Calculated properties

compound; space group; system; theory; remark; result
(110) face of bare tungsten; -; ordered monolayer of the phosphonic acid C2H7O3P (R-PO(OH)2 → RPO3H* + ½ H2, R = ethyl), 3.54 molecules per nm², 1 per cell; BEEF-vdW on rev-vdW-DF2 geometries; "this kind of calculation missed its lab check; such changes were mostly too negative"; change in work function on coating -2.00 eV
[In(H2O)6]^3+ + C2H6O2 <=> [In(C2H6O2)(H2O)5]^3+ + H2O (aqueous); -; ligand, in any protonation state: ethylene glycol; PBE0-D3(BJ)/SMD//B3LYP-D4 with no outer waters; "the same calculation in ωB97M-V/SMD missed its lab check; the method's mean absolute error on like measurements is 8.8 log units"; log10 of the binding constant at 25 °C -0.3
monoclinic HfO2; P21/c, no. 14; S atom occupying an O lattice site, on the O site with 3 Hf neighbours at a mean 2.08 Å, net spin 1 μB at charge +1 and 0 μB at charge 0; DFT (r2SCAN); "it has rearranged away from the named sites; one charge is never the lowest (negative U); such values missed their lab check"; emission width at 0 K (electron capture at charge +1) 0.57 eV
amorphous phase of In-Ga-Zn-O with 1:3:6 cation stoichiometry; -; "O atom (bonded to 1 In, 1 Ga and 1 Zn; 3.08 Å from the defect) at interstitial H (charge +1; as a hydroxyl; nearest metals Ga at 2.4 Å, In at 2.6 Å, In at 2.6 Å, Zn at 2.7 Å and Zn at 2.9 Å)"; HSE06 on r2SCAN geometries; "such values missed their lab check; a learned potential made the glass"; quadrupole coupling C_Q of ¹⁷O 5.31 MHz
a free-standing (211) film of 5 cation layers cut from antipolar orthorhombic (Pbca) ZrO2; -; indexed on a 10.1 × 5.3 × 5.1 Å cell, with 8 H2O taken up on each face per 91 Å² cell; PBEsol on r2SCAN+rVV10 geometries; the same calculation in r2SCAN+rVV10 missed its lab check; "surface energy (mean of both faces, relative to the crystal and free H2O at 0 K) -0.4 J/m²; energy change from the bare film (per H2O taken up, negative if favorable) -1.108 eV"
amorphous indium gallium zinc oxide (In:Ga:Zn = 1:3:2 in atomic ratio) with interstitial oxygen; -; at a site where it rests at charge 0 as a peroxide ion, with O bonded to Ga at 1.87 Å, Zn at 2.03 Å, and O bonded to Zn at 2.13 Å, In at 2.20 Å, Fermi level at the conduction band minimum, against ½O2; DFT (r2SCAN); "a learned potential made the glass; not checked against measurements, and a related check on crystals missed; one site in one model; includes a lasting rearrangement of the glass"; formation energy (charge 0) 0.69 eV
an isolated pair of neutral Ru and Sn atoms; -; lowest electronic state found, relative to the separate atoms; scalar-relativistic CCSD(T); not checked against measurements; "interaction energy (1 Å apart) 244.3 eV; interaction energy (1.1 Å apart) 159.9 eV; interaction energy (1.2 Å apart) 104.5 eV; interaction energy (1.3 Å apart) 67.79 eV; interaction energy (1.4 Å apart) 43.32 eV; interaction energy (1.5 Å apart) 28.05 eV"
gas-phase dissociative ionization e⁻ + CH2NHMe → CH2=NH⁺ + CH3 + 2 e⁻; -; parent molecule: methylaminomethyl radical; B2GP-PLYP-D3(BJ)//ωB97X-D3(BJ); not checked against measurements; thermochemical threshold energy at 0 K 10.65 eV
gas-phase dissociative ionization e⁻ + RhCp(CO)(PF3) → RhCp(CO)⁺ + PF3 + 2 e⁻; -; -; B2GP-PLYP-D3(BJ)//ωB97X-D3(BJ); not checked against measurements; thermochemical threshold energy at 0 K 9.53 eV
freestanding monolayer h-BN with SH at the N site; -; -; rev-vdW-DF2; -; most stable charge with Fermi level in mid gap 0.00 e
the reaction Mo(CH2CCH2)Cp(CO)2* → MoCp(CO)2* + CH2CCH2* on Mo(111); -; -; rev-vdW-DF2; this method missed its lab check; activation barrier from the adsorbed reactant 0.68 eV
O-deficient site (V_O) with added H close to the a-SiO2/a-InGaZnO4 interface; -; 3.3 Å into the amorphous InGaZnO4 from interface 1; TASK; "one site in one model; the glass itself may hold the carrier; the passivant doesn't stay bonded at the defect; includes a wider rearrangement of the stack; its depth differs with its charge; the same calculation in HSE06 missed its lab check"; transition level above valence band of amorphous InGaZnO4 (+3/+1) 1.84 eV